First-principles data

Zr3O3N2 (space group Cm) by r2SCAN + SOC → valence spin splitting 26 meV, conduction spin splitting 0.00 meV
Zn2Rb5FrO5 (space group Cm) by r2SCAN + SOC → valence spin splitting 1 meV, conduction spin splitting 1 meV, conduction spin splitting coefficient α 0.13 eV Å
RuCa2P4 (space group P2_1/c) by r2SCAN + SOC → valence spin splitting 0.00 meV, valence spin splitting coefficient α 0.00 eV Å, conduction spin splitting 0.00 meV, conduction spin splitting coefficient α 0.00 eV Å
C21H14NOP (space group P2_1) by r2SCAN + SOC → valence spin splitting 0.00 meV, conduction spin splitting 0.00 meV
BaAlH4I (space group C2/m) by r2SCAN + SOC → valence spin splitting 0.00 meV, valence spin splitting coefficient α 0.00 eV Å, conduction spin splitting 0.00 meV, conduction spin splitting coefficient α 0.00 eV Å
Bi4Te2O9Br2 (space group P4mm) by r2SCAN + SOC → valence spin splitting 0.00 meV, conduction spin splitting 29 meV, conduction spin splitting coefficient α 0.61 eV Å
BeLuTlF6 (space group P2_1/m) by r2SCAN + SOC → valence spin splitting 0.00 meV, valence spin splitting coefficient α 0.00 eV Å, conduction spin splitting 0.00 meV, conduction spin splitting coefficient α 0.00 eV Å
Rb2SnAs2 (space group Ibam) by r2SCAN + SOC → valence spin splitting 0.00 meV, valence spin splitting coefficient α 0.00 eV Å, conduction spin splitting 0.00 meV, conduction spin splitting coefficient α 0.00 eV Å
PdSiS3 (space group C2/m) by r2SCAN + SOC → valence spin splitting 0.00 meV, valence spin splitting coefficient α 0.00 eV Å, conduction spin splitting 0.00 meV, conduction spin splitting coefficient α 0.00 eV Å
CuZn2GaS4 (space group I-42m) by r2SCAN + SOC → valence spin splitting 0.00 meV, conduction spin splitting 0.00 meV
BiCuPdSe3 (space group P212121) by r2SCAN + SOC → valence spin splitting 41 meV, conduction spin splitting 35 meV
AcH2I (space group P-3m1) by r2SCAN + SOC → valence spin splitting 0.00 meV, valence spin splitting coefficient α 0.00 eV Å, conduction spin splitting 0.00 meV, conduction spin splitting coefficient α 0.00 eV Å